Simulation summary

[r2SCAN] In-Ga-O in the amorphous phase (In:Ga at. ratio 1:5), In atom (bonded to 6 O; 3.96 Å from the defect) at an O vacancy (charge +2; the missing O was bonded to 2 In and 2 Ga; nearest metals Ga at 2.0 Å, In at 2.4 Å, In at 3.0 Å, Ga at 3.1 Å and In at 3.3 Å) (remark: not checked against measurements; a learned potential made the glass; includes a lasting rearrangement of the glass; without the cell's charged background, about 0.2 eV higher per unit of positive charge; with the core hole its sign may differ): In 1s binding energy shift in the initial-state approximation, relative to the In mean in the pristine film = -0.21 eV, In 1s binding energy shift in the initial-state approximation, relative to the same atom without the defect = 0.11 eV
[HSE06] wurtzite CdSe, tin incorporated on the cadmium sublattice (remark: a further charge may be stable): most positive thermodynamically stable charge state = 2 e, lowest value of q among the stable charge states = 0.00 e
[RPBE-D3//r2SCAN+rVV10] NF3 on clean β-Ga2O3(010), coverage 0.73 per nm², reacted: split into NO (with O from the surface, unbound) and 3 × F (on Ga), 3 F-N bonds opened (remark: not checked against measurements; the surface is metastable, as it has a lower form; other products may be lower): E_ads for reactive adsorption from the gas phase (negative if exothermic) = -6.75 eV
[transition-state theory on CCSD(T)//PBE0-D3(BJ) with Lindemann falloff] the gas-phase reaction Sc(MeCp)3 → Sc(cyclo[C(CH2)CHCHCHCH])(MeCp) + MeCpH, MeCpH: 1-methylcyclopentadiene (remark: the same calculation in ωB97M-V missed its lab check on main-group rates; the saddle lies below the separated products; a bond opens before this saddle, over an unknown barrier): log10 of the upper limit to the rate constant in s⁻¹ at 300 °C in 100 Pa of N2 = -4.0
[r2SCAN] relaxed (1 1 0) fault (1/2[1 -1 1] APB → R ≈ [0.67 -0.67 0.5]) in the CsCl-type phase of IrAl (remark: not checked against measurements; it slid to another displacement vector as it relaxed): anti-phase boundary energy = 0.579 J/m2
[DD-RSH-CAM] ZnInGaO4 [No. 160], chromium incorporated on the gallium sublattice (remark: less sure for a partly filled d or f shell; the host's gap may be too wide; this method missed its lab check): (1+/0) donor level above the valence band = 1.90 eV, (1+/0) donor level below the conduction band = 2.56 eV
[PBE0-D3(BJ)//ωB97X-D3(BJ)] gas-phase dissociative ionization e⁻ + AlCl2(NEtMe) → AlCl2⁺ + NEtMe + 2 e⁻ (remark: not checked against measurements): thermodynamic threshold energy at 0 K = 11.69 eV
[HSE06-D3(BJ) on r2SCAN+rVV10 geometries] one Br atom on free-standing monolayer h-BN with a four-atom hole (one N and its three neighbours) whose 6 rim atoms are replaced by O, at the penetration transition state: net spin magnetic moment μ_s = 1 μB, calculated E_gap(Γ) for a sheet supercell of 68 atoms = 2.02 eV
[HSE06] hexagonal GaN, nickel in an interstitial position, charge +1, spin 1/2, about Cs symmetry, nucleus: Ga with 4 N at 1.90 to 2.04 Å and 1 Ni at 2.38 Å, 2.38 Å from the atom with the most spin (remark: the isotropic part lacks core polarization): ⁶⁹Ga isotropic hyperfine coupling = -14.6 MHz, ⁶⁹Ga anisotropic hyperfine parameter b (A∥ = a + 2b) = 3.32 MHz
[r2SCAN + T-matrix and Boltzmann transport] 4H-SiC, calcium incorporated on the carbon sublattice, 4H polytype, hexagonal (h) C site, charge -1, 1 unpaired electron, Ca relaxed off the site, no free-carrier scattering, 1e20 defects/cm³, averaged over directions (remark: this method missed its lab check on dopants that give free carriers; leaves out scattering by the defect's spin or reorientation; rough, as an atom is too loosely held to be harmonic; its structure depends on the supercell's size): LTC at 300 K with the defect modelled solely by its mass difference ΔM = 298 W/m·K
[r2SCAN + T-matrix and Boltzmann transport] c-BAs, indium incorporated on the boron sublattice, defect conc. 1E20/cm³, charge 0 (remark: this method missed its lab check): k_L (T = 200 K) = 168 W/m·K, k_L (T = 400 K) = 114 W/m·K, k_L (T = 600 K) = 92.2 W/m·K
[HSE06//r2SCAN+rVV10] initially bare MgO(100) surface at HCl coverage of 5.7 nm⁻², reaction HCl(g) → HCl(surface, split or whole), lateral cell area of 1.41 nm² (remark: not checked against measurements; a rebuilt layer, which a real surface needn't reach): mean energy of reaction for building up this coverage from zero = -1.16 eV, mean energy change of the reaction on going from 2.8 nm⁻² to this coverage = -1.06 eV